{"formula": "La2ScGaO6", "sg": "P2_1/c", "case": "at 300 K", "xc": "r²SCAN", "phonon thermal conductivity along the a axis [W/mK]": 5.2, "lattice thermal conductivity along [010] [W/mK]": 4.0, "lattice thermal conductivity along [001] [W/mK]": 5.1}
{"formula": "RbPbIO6", "sg": "P6_322", "case": "at 600 K", "xc": "r²SCAN", "phonon thermal conductivity (κph) [W/mK]": 1.3, "isotopically pure κph [W/mK]": 1.3, "phonon thermal conductivity κph in grains of size 100 nm [W/mK]": 1.1, "lattice thermal diffusivity αL [mm²/s]": 0.60, "isochoric heat capacity Cv [MJ/(m³ K)]": 2.14, "heat-capacity-weighted anharmonic linewidth-to-frequency ratio in percent": 4.8}
{"formula": "Mg2NiO3", "sg": "P-3m1", "case": "at 600 K", "xc": "r2SCAN+U", "phonon thermal conductivity (κph) [W/mK]": 11, "isotopically pure κph [W/mK]": 12, "phonon thermal conductivity κph in grains of size 100 nm [W/mK]": 8.4, "lattice thermal diffusivity αL [mm²/s]": 2.7, "isochoric heat capacity Cv [MJ/(m³ K)]": 4.17, "heat-capacity-weighted anharmonic linewidth-to-frequency ratio in percent": 2.4}
{"formula": "Ba4LaMn3O12", "sg": "R-3m", "case": "at 300 K", "xc": "r2SCAN+U", "remark": "metallic, and in good metals electrons carry most of the heat; the lattice part leaves out scattering by electrons, so may be too high", "phonon thermal conductivity (κph) [W/mK]": 1.3, "isotopically pure κph [W/mK]": 1.3, "phonon thermal conductivity κph in grains of size 100 nm [W/mK]": 1.2, "lattice thermal diffusivity αL [mm²/s]": 0.55, "isochoric heat capacity Cv [MJ/(m³ K)]": 2.34, "heat-capacity-weighted anharmonic linewidth-to-frequency ratio in percent": 4.2}
{"formula": "Ba2Mn2Sb2O", "sg": "P6_3/mmc", "case": "at 300 K", "xc": "r2SCAN+rVV10", "phonon thermal conductivity along the a axis [W/mK]": 4.7, "lattice thermal conductivity along [010] [W/mK]": 4.7, "lattice thermal conductivity along [001] [W/mK]": 3.5}
{"formula": "MgHfO3", "sg": "R-3", "case": "at 600 K", "xc": "r²SCAN", "phonon thermal conductivity (κph) [W/mK]": 4.3, "isotopically pure κph [W/mK]": 4.3, "phonon thermal conductivity κph in grains of size 100 nm [W/mK]": 3.0, "lattice thermal diffusivity αL [mm²/s]": 1.3, "isochoric heat capacity Cv [MJ/(m³ K)]": 3.35, "heat-capacity-weighted anharmonic linewidth-to-frequency ratio in percent": 4.1}
{"formula": "K2LiTiAs2", "sg": "Ibam", "case": "at 600 K", "xc": "r2SCAN+rVV10", "phonon thermal conductivity (κph) [W/mK]": 1.6, "isotopically pure κph [W/mK]": 1.6, "phonon thermal conductivity κph in grains of size 100 nm [W/mK]": 1.4, "lattice thermal diffusivity αL [mm²/s]": 1.0, "isochoric heat capacity Cv [MJ/(m³ K)]": 1.62, "heat-capacity-weighted anharmonic linewidth-to-frequency ratio in percent": 3.0}
{"formula": "ZnGeF6", "sg": "R-3", "case": "at 300 K", "xc": "r²SCAN", "phonon thermal conductivity along the a axis [W/mK]": 5.0, "lattice thermal conductivity along [010] [W/mK]": 5.0, "lattice thermal conductivity along [001] [W/mK]": 6.9}